Calculated properties

| Compound | Space group | System | Functional | WF [eV] |
|---|---|---|---|---|
| (10-10) Zr3PtCu2Al3 surface | #189 | 5.7 Å film | HSE06 | 3.16 |